Calculated properties

CsTe [Pbam, no. 55]; r²SCAN; formation energy from the elements: -1.09 eV atom⁻¹
Sn2Hg2ZnS5 [I-4m2, no. 119]; MACE-MPA-0 (machine-learned potential) (remark: without LO-TO splitting); highest-frequency Γ mode without LO–TO splitting: 251 cm^-1